DFT results

compound, case, method, remark, ground-state Bader charge of Si [e], q_Bader(Si) with the core hole (hole charge included) [e], change in adsorbate Bader electron population from the ground state to the core-hole state (overestimates electron transfer)
clean monoclinic HfO2(-111) surface, "Si atom (in C4H12NSi; bonded to 2 H and N, and to O of the surface) of the adsorbed product of the step SiH2(NEt2)2 → SiH2(NEt2)* + NEt2*, coverage = 0.76/nm2", r2SCAN on r2SCAN+rVV10 geometries, the product may have lower forms, 2.88, 2.45, 0.29